Computed values

[MACE-MPA-0 (machine-learned potential)] HfIn2 in P4/mmm, neutral Hf vacancy, 24-atom cell, Hf-rich: formation enthalpy = 1.21 eV